DFT results

r2SCAN+rVV10 predicts that wurtzite-type AlN with magnesium substituted on 12.5% and germanium on 12.5% of the cation sites (no applied stress, one quasirandom Al36Mg6Ge6N48 supercell, lowest-energy route found for polarity inversion of 48 f.u., path unconstrained) (remark: not checked against measurements) has an energy barrier for polarization reversal of 81.4 meV per formula unit.

DFT-PBEsol predicts that Mg-substituted wurtzite ZnS (8.33% cation-site substitution) (no applied stress, one quasirandom Zn44Mg4S48 supercell, lowest-energy route found for polarity inversion of 48 f.u., path unconstrained) (remark: not checked against measurements) has an energy barrier for polarization reversal of 76.1 meV per formula unit.

r2SCAN+rVV10 gives polar orthorhombic (Pca21) ZrO2 with Ho on 6.25% of the cation sites and compensating vacancies on 1.56% of the O sites (stress-free, one quasi-random Zr30Ho2O63 cell, lowest unconstrained path found for polarization reversal in 32 formula units) (remark: not checked against measurements) an energy barrier for polarization reversal of 27.6 meV per formula unit.

HSE06 on r2SCAN+rVV10 geometries predicts that Ce-substituted Pca2₁ Hf0.5Zr0.5O2, 12.5% of cation sites ((111) film with ε_xx = ε_yy = -2% in the film plane, one Hf14Zr14Ce4O64 SQS supercell, all polar units switched together via the tetragonal phase) (remark: not checked against measurements) has an energy barrier for polarization reversal of 33.9 meV per formula unit.

HSE06 on r2SCAN+rVV10 geometries gives cation-codoped polar orthorhombic Hf0.5Zr0.5O2 containing Y (12.5% of cation sites) and W (6.25% of cation sites) (stress-free, one Hf13Zr13Y4W2O64 SQS, homogeneous ferroelectric reversal along the tetragonal-mediated path) (remark: not checked against measurements) an energy barrier for polarization reversal of 20.1 meV per formula unit.

DFT-PBEsol gives polar orthorhombic (Pca21) HfO2 with Ho on 12.5% of the cation sites and compensating vacancies on 3.12% of the O sites (stress-free, one quasi-random Hf28Ho4O62 cell, uniform polarization reversal through the tetragonal structure) (remark: not checked against measurements) an energy barrier for polarization reversal of 37.4 meV per formula unit, a ΔE(reversed − initial), same dopant site occupancy of 33.1 meV per formula unit and a half the switched polarization along c of 38.2 μC/cm².